PBEsol gives the (10-10) surface plane of Li5Al4 intermetallic (space group P-3m1, No. 164) (11.5 Å film) a surface energy σ of 1.00 J/m2. PBE+D3(BJ) gives SnP2S6 (space group R3, No. 146) a ΔE_f of -0.39 eV atom⁻¹. r2SCAN predicts that a neutral Mg-site vacancy in LiNbO3-type MgSiO3 (40-atom cell) has a calculated largest eigenvalue gap in the neighborhood of the Fermi level of 5.987 eV and a calculated occupied-unoccupied gap of 0.037 eV. Experimentally, undoped MgSiO3 (enstatite, Pbca) has a band gap of 8.8 eV (300 K, normal-incidence specular reflectance). PBE gives PtPdSi2 (platinum palladium silicide) (space group Pmc2_1, No. 26) a ΔE_f of -0.60 eV atom⁻¹.